DFT results

half-Heusler HfRhAs (F-43m) by HSE06 -> electronic part of the relative permittivity (ε_el) 14.6, refr. index 3.82, optical anisotropy Δn 0.000, reflectance R (hν < E_g) 0.342, electronic contribution to the polarizability 10.8 Å³ per formula unit
SrAl2C2 (P-3m1) by r²SCAN -> centre of the most intense infrared absorption band 555 cm^-1, intensity of the strongest IR band 4256 km/mol, total IR intensity 6712 km/mol, highest polar LO phonon frequency 704 cm^-1
Ba2SrTi2O7 (I4/mmm), holes by r2SCAN + SOC -> S at carrier concentration 1e+18 cm⁻³ and T = 900 K 886 μV/K, S at carrier concentration 1e+19 cm⁻³ and T = 900 K 688 μV/K, S at carrier concentration 1e+20 cm⁻³ and T = 900 K 490 μV/K, S at carrier concentration 1e+21 cm⁻³ and T = 900 K 291 μV/K
B19 MoRh (Pmma) by r²SCAN -> average phonon frequency of the Mo atoms 171 cm^-1, average phonon frequency of the Rh atoms 181 cm^-1
BiFeO4 (I41md) by r2SCAN+U (remark: without LO-TO splitting) -> maximum zone-center phonon frequency (no LO-TO splitting) 683 cm^-1
SrCaMgAsP (Cmc21) by r2SCAN + SOC -> intrinsic a-axis conductivity normalised by the relaxation time τ at 900 K 0.0012 ×10¹⁸ per Ω m s, intrinsic σ/τ along b at 900 K 0.00025 ×10¹⁸ per Ω m s, relaxation-time-normalized electrical conductivity of the undoped crystal parallel to the c axis at 900 K 0.00059 ×10¹⁸ per Ω m s
CsCoScSe3 (Cmcm) by r2SCAN+rVV10 -> ω_max 283 cm^-1, ω_LO,max at Γ 282 cm^-1, mean phonon frequency 141 cm^-1, T_D derived from the average phonon frequency 271 K, largest phonon DOS gap 0 cm^-1, vibrational zero-point energy 26.3 meV per atom
Ba6Nb2O11 (P1) by r²SCAN -> electronic part of the relative permittivity (ε_el) 4.04, ε_ion 18.4, refr. index 2.01, optical anisotropy Δn 0.025, reflectance R (hν < E_g) 0.112, electronic contribution to the polarizability 40.3 Å³ per formula unit